{"formula": "InGaZnO₄ (amorphous, low density, 5.24 g/cm³)", "case": "In atom (bonded to 5 O; 2.24 Å from the defect) at an O vacancy (charge +2; the missing O was bonded to 1 In, 1 Ga and 1 Zn; nearest metals In at 2.2 Å, Zn at 2.7 Å, Ga at 2.8 Å, Zn at 3.0 Å and Zn at 3.2 Å)", "xc": "r²SCAN", "remark": "such values missed their lab check, which had only other elements; a learned potential made the glass", "quadrupole coupling C_Q of ¹¹⁵In [MHz]": 328, "field-gradient asymmetry η": 0.16}